Calculated properties

r2SCAN+D4 predicts that Sb8Se3 (0001) [R-3m, No. 166] has a γ_surf of 0.18 J/m².
DFT (r2SCAN) predicts that the magnesium mercury telluride Mg2HgTe3 [P3_1, No. 144] has a magnetic moment per atom of 0.00 μB/atom.
DFT (r2SCAN) gives intermetallic TaNiPt2 (111) [I4/mmm, No. 139] (spin polarization neglected) a γ_surf of 2.55 J/m².
r2SCAN, an upper bound gives the calcium zinc oxide CaZn3O4 [Pmn2_1, No. 31] a polar well depth of 53.9 meV per atom and a polarization switching barrier of 53.9 meV per atom.
DFT (r2SCAN) gives α-V3S a superconducting gap variation across the Fermi surface (r2SCAN, SOC-corrected where applicable) of 20 %, a London magnetic penetration depth of the defect-free crystal (r2SCAN plus any SOC correction) of 129 nm, an intrinsic coherence length ξ0 of 28 nm, an electron–phonon coupling constant times mean square phonon energy (r2SCAN, including any spin–orbit correction) of 475 meV² and an α²F-weighted log-average phonon energy from r2SCAN, including any correction for SOC of 23.8 meV.
r2SCAN+rVV10 predicts that InS (indium(II) sulfide) [P6_3/mmc, No. 194] has a magnetic moment per atom of 0.00 μB/atom.
a fit to the RPA's screening (on r2SCAN's bands) gives AgBS2 [I-42d, No. 122] an inverse screening length of 1.38 Å⁻¹.
DFT (r2SCAN) gives PrCr2Si2C [P4/mmm] (remark: 4f moments left out) a largest local moment of 1.51 μB, a μ_0M_s of 0.00 T, an unsigned degree of spin polarisation at EF of 0.00 % and an energetic preference for ferromagnetism over the lowest-lying alternative ordering of -13 meV per magnetic atom.
DFT (r2SCAN) predicts that the strontium calcium oxide Sr5CaO6 [C2/m, No. 12] has an electron-phonon coupling strength calculated with r2SCAN for 0.1 added electrons per atom of 0.27, an α²F-weighted log-average phonon energy from r2SCAN with 0.1 excess electrons per atom of 28.0 meV, a superconducting critical temperature Tc at an electron doping of 0.1 per atom (anisotropic theory, r2SCAN) of 0.0 K and a superconducting critical temperature Tc with 0.1 added electrons per atom in r2SCAN of 0.0 K.
DFT (r2SCAN) predicts that Mg17HgSi9 [P31m] has an atomic volume of 21.2 A^3/atom.
hybrid DFT (HSE06) gives Sr3PbHf4Ge4O20 [C2, No. 5] (temperature: 300) a fractional four-phonon scattering rate Γ4/Γ_tot of heat-carrying phonons at room temperature from the HSE06 Boltzmann transport equation (BTE) of 21.9 % and a HSE06 BTE mean free path Λ50 at 50% thermal conductivity accumulation at room temperature of 3.3 nm.
Boltzmann equation in PET-OMat, on a structure that the potential relaxed and DFT didn't predicts that Mg3VO4 [R-3m] (temperature: 300) has a relative weight of the Wigner coherence term in κ_lat at room temperature (BTE with an ML interatomic potential) of 2.51 %, a MLIP-BTE ratio of four-phonon to total scattering for heat-conducting modes at room temperature of 11.1 %, a phonon mean free path at 50% cumulative lattice thermal conductivity at room temperature (BTE, machine-learning potential) of 16.1 nm, an a-axis lattice thermal conductivity at room temperature (BTE, machine-learned potential) of 20.93 W m-1 K-1, a κph,b (300 K, MLIP + BTE) of 20.93 W m-1 K-1 and a c-axis κ_lat at room temperature from Boltzmann transport with a machine-learned force field of 13.79 W m-1 K-1.
phonons alone in r2SCAN, at 300 K predicts that YMg5Pd [Cmcm] (spin-orbit: if heavy) has a phonon contribution to the electrical resistivity at room temperature at the r2SCAN level, with any spin-orbit coupling (SOC) correction included of 15.18 uOhm cm and an electronic mean free path ℓ at room temperature from r²SCAN, with any spin–orbit coupling correction included of 13.4 nm.
r2SCAN+U gives Ni4TaNb3Sb4O24 [P1, No. 1] a ρ of 6.45 g cm⁻³ and a ΔE vs. competing phases of 54 meV per atom.
DFT (r2SCAN) predicts that Hf2B2N [R-3m, No. 166] has a magnetic moment per atom of 0.00 μB/atom.
Boltzmann equation in PET-MAD, on a structure that the potential relaxed and DFT didn't gives the magnesium beryllium tantalum oxide Mg2BeTa6O11 [P3m1, No. 156] (temperature: 300) a mean phonon thermal conductivity κph at room temperature from the Peierls-Boltzmann equation with a learned interatomic potential of 5.63 W m-1 K-1, a lattice contribution to the thermal conductivity at room temperature, maximum over all directions (Boltzmann transport, machine-learnt potential) of 6.03 W m-1 K-1, a lowest directional lattice thermal conductivity at room temperature from the Boltzmann transport equation with a machine-learning interatomic potential of 4.82 W m-1 K-1, a ratio of maximum to minimum directional lattice thermal conductivity at room temperature from the Boltzmann transport equation with a machine learning interatomic potential of 1.25, a directionally averaged lattice thermal conductivity κL of the isotopically pure crystal at room temperature from the phonon BTE with an ML potential of 5.66 W m-1 K-1 and a mode-averaged relative phonon linewidth ⟨Γ/ω⟩ (MLFF + BTE, 300 K) of 1.18 %.